- AlN, pair made of a Be substitutional on Al and the N vacancy, charge 0, atom: Be with 3 N at 1.71 Å, part of the defect: r²SCAN (remark: the vacancy's electrons may be shared out unevenly) ground-state q_Bader(Be) 1.68 e
- trigonal Ta2N in P-31m, Be_i migration: r²SCAN net Bader charge of the Be atom in the transition state 0.55 e, Be magnetic moment at the saddle point 0 μ_B, relaxation volume at the saddle point 8.8 Å³, minimum Be-Ta distance at the transition state 2.04 angstrom
- InP, pair made of a Be substitutional on In and a Se substitutional on P, charge 0, atom: Be with 3 P at 2.21 Å and 1 Se at 2.47 Å, part of the defect: r²SCAN ground-state q_Bader(Be) 1.57 e